Task: estimate the DLPNO-CCSD(T)/CBS//B3LYP-D4 plus ωB97M-V/SMD solvation result for the aqueous cleavage of the Si-Cl bond of Si(OH)3-Cl by water (3 further explicit waters, in pure water, associative path) (remark: this method missed its lab check).
Answer: Gibbs energy barrier at 25 °C (largest rise from the reactants or any minimum reached first) 43.9 kJ/mol and log10 of the Eyring rate per bond in s⁻¹ (25 °C, in pure water) 5.1

Q: What does optB88-vdW//r2SCAN+rVV10 give for tetrakis(dimethylamido)hafnium adsorbed on a full inhibitor layer of hexanethiol (bound by HexSH + OH* → C6H13S* + H2O; 4.2 per nm²), less one molecule per cell, on amorphous HfO₂ surface bearing 6.7 OH groups per nm² (1.19 nm² of surface per supercell) (remark: not checked against measurements; one patch of a glass that a learned potential made; the reference layer relaxed to a lower form)?
A: The molecular adsorption energy (negative if bound) is -1.10 eV.

Q: What does transition-state theory on ωB97M-V//r2SCAN+rVV10 give for bis(cyclopentadienyl)ruthenium adsorbed on a full inhibitor layer of bis(dimethylamino)dimethylsilane (bound by SiMe2(NMe2)2 + H* → SiC4H12N* + C2H7N; 2.1 per nm²), less one molecule per cell, on amorphous SiO2 with 4.1 OH per nm² (1.45 nm² cell, gas at 10 Pa) (remark: not checked against measurements; one patch of a glass that a learned potential made; the reference layer relaxed to a lower form; the slab has a lower form; with estimated vibrations)?
A: The log10 of the equilibrium fractional coverage by the intact molecule, ignoring reactions (250 °C) is -5.4.

Task: estimate the CCSD(T)//PBE0-D3(BJ) result for the gas-phase reaction SnCl3(NHMe) → SnHCl3 + HN=CH2 (remark: not checked against measurements).
Answer: reaction enthalpy at 298 K 109.0 kJ/mol